With r2SCAN molecular dynamics, we obtain for one impact of a neutral 50 eV Ar atom on Br-Si(100)(2×1) with one Si-Br bond on each dimer atom (incident at 75° from the normal, on a line that passes 1.68 Å from Br 2.1 Å above the top and 0.29 Å from Br 2.1 Å above the top, slab at 0 K, depths below the host's highest atom, negative above it) (remark: one trajectory, not a mean) a projectile d_NN (t = 25.9 fs) of 2.54 Å, a projectile d_NN (t = 30.2 fs) of 2.30 Å, a projectile d_NN (t = 55.7 fs) of 2.67 Å, a projectile d_NN (t = 81.5 fs) of 2.10 Å, a projectile d_NN (t = 84.2 fs) of 2.04 Å and a projectile d_NN (t = 99.1 fs) of 3.16 Å.

With r2SCAN molecular dynamics, we obtain for one impact of a neutral 6.8 eV Xe atom on bare (111) face of Pt (incident at 30° from the normal, on a line that passes 0.39 Å from Pt at the top and 0.99 Å from Pt 2.3 Å below the top, slab at 0 K, depths below the host's highest atom, negative above it) (remark: one trajectory, not a mean) a projectile d_NN (t = 1.3 fs) of 4.43 Å, a projectile d_NN (t = 24 fs) of 3.90 Å, a projectile d_NN (t = 44.4 fs) of 3.44 Å, a projectile d_NN (t = 65 fs) of 2.80 Å, a projectile d_NN (t = 87 fs) of 2.20 Å and a projectile d_NN (t = 97.5 fs) of 2.06 Å.

Calculations on one impact of a neutral 25 eV He atom on bare (100) face of W (target at 0 K, bombarded at normal incidence, line of incidence 1.27 Å from W in the surface plane and 1.01 Å from W 1.5 Å beneath it, depth zero at the highest host atom, negative on the vacuum side) with r2SCAN molecular dynamics (remark: one trajectory, not a mean) yield a projectile d_NN (t = 0.4 fs) of 3.51 Å, a projectile d_NN (t = 2.2 fs) of 2.91 Å, a projectile d_NN (t = 4.1 fs) of 2.35 Å, a projectile d_NN (t = 6 fs) of 1.83 Å, a projectile d_NN (t = 8 fs) of 1.45 Å and a projectile d_NN (t = 10.1 fs) of 1.39 Å.